## Al6P5As in Pm, neutral P vacancy (site 3 of 5), 24-atom cell, from the pure elements
RPBE results
remark: doubtful: it includes the strain energy of another functional's geometry
energy of formation: 3.8 eV